Calculated properties

With HSE06, on the structure from r2SCAN+U, of the electrons alone, at long wavelengths, we obtain for lithium nickel silicate (Li2NiSiO4) [Pmn21] an optical anisotropy Δn of 0.086 and a RI of 1.715.
Calculations on BaSm2O4 [Pnma] with r2SCANh, of the electrons alone, at long wavelengths yield an optical anisotropy Δn of 0.038 and a RI of 1.993.
Calculations on strontium thiogallate (SrGa2S4) [Fddd] with r2SCANh, of the electrons alone, at long wavelengths yield an optical anisotropy Δn of 0.205 and a RI of 2.159.
Calculations on beta-aluminum titanate [Cmcm] with r2SCANh, of the electrons alone, at long wavelengths yield an optical anisotropy Δn of 0.093 and a RI of 1.919. In the lab, it shows a refractive index of 2.06 (at 589 nm, greatest principal value).
Calculations on Mg2Cd2TeSe3 [C2] with HSEsol, of the electrons alone, at long wavelengths yield an optical anisotropy Δn of 0.007 and a RI of 2.317.
With PBE0, of the electrons alone, at long wavelengths, we obtain for magnesium hafnate (MgHfO3) [R3c] an optical anisotropy Δn of 0.021 and a RI of 1.911.
Calculations on SrZn2O3 (strontium zinc oxide) [Immm] with PBE0, of the electrons alone, at long wavelengths yield an optical anisotropy Δn of 0.035 and a RI of 1.962.
With r2SCAN, of the electrons alone, at long wavelengths, we obtain for LiGaS2 [Pna21] an optical anisotropy Δn of 0.041 and a RI of 2.131.
Calculations on brannerite-type zinc metavanadate with r2SCAN+U, of the electrons alone, at long wavelengths yield an optical anisotropy Δn of 0.266 and a RI of 2.307.
With HSE06, of the electrons alone, at long wavelengths, we obtain for Bi2Si3O9 [P63/m] an optical anisotropy Δn of 0.052 and a RI of 1.789.
With r2SCANh, of the electrons alone, at long wavelengths, we obtain for RaSr3Zr4O12 [P4/mmm] an optical anisotropy Δn of 0.001 and a RI of 2.027.
With r2SCAN, of the electrons alone, at long wavelengths, we obtain for HfSnSi4O12 [C2/c] an optical anisotropy Δn of 0.029 and a RI of 1.693.
Calculations on Fe2O(PO4) [C2/c] with PBEsol+U, on the structure from r2SCAN+U, of the electrons alone, at long wavelengths yield an optical anisotropy Δn of 0.925 and a RI of 2.849.
With r2SCAN0, of the electrons alone, at long wavelengths, we obtain for Ba2O(SeO4) [C2/m] an optical anisotropy Δn of 0.032 and a RI of 1.679.
With r2SCAN, of the electrons alone, at long wavelengths, we obtain for ordered Mg0.2Zn0.8O [Cmc21] an optical anisotropy Δn of 0.024 and a RI of 1.972.
With HSE06, of the electrons alone, at long wavelengths, we obtain for Ti3SnO8 (titanium tin oxide) [P2] an optical anisotropy Δn of 0.138 and a RI of 2.301.